Simulation summary

Calculations on a Ga atom (neighbours O at 1.81, 1.82, 1.86 and 1.88 Å; nearest metal Ga at 2.76 Å; 7.75 Å from the defect) at an O vacancy holding one H (charge 0; as H on metal; the missing O was bonded to 2 Ga and 1 Zn; nearest metals Ga at 1.8 Å, Ga at 1.8 Å, Zn at 2.2 Å, Ga at 3.0 Å and Zn at 3.1 Å) in Ga-Zn-O in the amorphous phase (Ga:Zn at. ratio 2:1) with r2SCAN meta-GGA (remark: not checked against measurements; a learned potential made the glass; this method's Ga and In couplings were 30 to 70% too small in two measured radicals; the isotropic part lacks core polarization; this form is never the stable one in HSE06) yield a ⁶⁹Ga isotropic hyperfine coupling constant of 34.4 MHz, a gallium-69 principal hyperfine value of least magnitude of 33.1 MHz, an intermediate-magnitude principal value of the ⁶⁹Ga hyperfine tensor of 33.5 MHz and a largest-magnitude principal value of the ⁶⁹Ga hyperfine tensor of 36.7 MHz.
Calculations on a Ga atom (neighbours O at 1.89 and 1.92 Å; H at 1.58 Å; nearest metal Ga at 3.03 Å; 1.2 Å from the defect) with the most spin in its sphere at an O vacancy with one H 2.1 Å away (charge 0; as H on metal; the missing O was bonded to 2 Ga; the metals nearest to the vacant site are Ga at 1.2 Å, Ga at 2.2 Å, Ga at 3.2 Å, Ga at 3.5 Å and Ga at 3.5 Å) in Ga₂O₃ with an amorphous structure with HSE06 on r²SCAN geometries (remark: not checked against measurements; a learned potential made the glass; this method's Ga and In couplings were 30 to 70% too small in two measured radicals; the isotropic part lacks core polarization; this form is never the stable one in HSE06) yield a ⁶⁹Ga isotropic hyperfine coupling constant of 1512 MHz, a gallium-69 principal hyperfine value of least magnitude of 1408 MHz, an intermediate-magnitude principal value of the ⁶⁹Ga hyperfine tensor of 1415 MHz and a largest-magnitude principal value of the ⁶⁹Ga hyperfine tensor of 1713 MHz.
Calculations on a Ga atom (neighbours O at 1.86, 1.88 and 1.92 Å; nearest metal Zn at 2.77 Å; 1.89 Å from the defect) with the most spin in its sphere at an O vacancy holding one H (charge 0; as H on metal; the missing O was bonded to 1 Ga and 2 Zn; nearest metals Zn at 1.6 Å, Ga at 1.9 Å, Zn at 1.9 Å, Ga at 3.3 Å and Ga at 3.4 Å) in amorphous Ga-Zn oxide (Ga:Zn = 1:1) with HSE06 on r²SCAN geometries (remark: not checked against measurements; a learned potential made the glass; this method's Ga and In couplings were 30 to 70% too small in two measured radicals; the isotropic part lacks core polarization; this form is never the stable one in HSE06) yield a ⁶⁹Ga isotropic hyperfine coupling constant of 3234 MHz, a gallium-69 principal hyperfine value of least magnitude of 3160 MHz, an intermediate-magnitude principal value of the ⁶⁹Ga hyperfine tensor of 3162 MHz and a largest-magnitude principal value of the ⁶⁹Ga hyperfine tensor of 3381 MHz.
With r2SCAN meta-GGA, we obtain for the metal with the most spin at an O vacancy holding one H (charge 0; with one electron trapped on metals) in amorphous InGaZnO₄ with a low mass density of 5.53 g cm⁻³ (remark: not checked against measurements; a learned potential made the glass; this method's Ga and In couplings were 30 to 70% too small in two measured radicals; the isotropic part lacks core polarization; such forms are almost never the stable ones; some sites may ionize in a larger cell; some sites aren't minima in HSE06) a mean ⁶⁹Ga Fermi-contact hyperfine coupling across 4 sites where that is Ga of 2083 MHz, a minimum Fermi contact coupling A_iso of ⁶⁹Ga over the 4 sites where that is Ga of 1327 MHz, a maximum ⁶⁹Ga A_iso over 4 sites where that is Ga of 3229 MHz and a 1σ of the ⁶⁹Ga Fermi-contact hyperfine coupling across 4 sites where that is Ga of 903 MHz.
Calculations on a Ga atom (neighbours O at 1.85, 1.89 and 1.92 Å; H at 1.56 Å; nearest metal In at 3.05 Å; 1.56 Å from the defect) at an O vacancy holding one H (charge 0; as H on metal; the missing O was bonded to 2 In and 1 Ga; nearest metals In at 2.1 Å, Ga at 2.2 Å, In at 2.4 Å, Zn at 3.8 Å and In at 3.9 Å) in amorphous In-Ga-Zn-O (In:Ga:Zn = 10:1:1) with LAK on r²SCAN geometries (remark: not checked against measurements; a learned potential made the glass; it may ionize in a larger cell; the isotropic part lacks core polarization; this form is never the stable one in HSE06) yield a ⁶⁹Ga isotropic hyperfine coupling constant of 113 MHz, a gallium-69 principal hyperfine value of least magnitude of 105 MHz, an intermediate-magnitude principal value of the ⁶⁹Ga hyperfine tensor of 107 MHz and a largest-magnitude principal value of the ⁶⁹Ga hyperfine tensor of 128 MHz.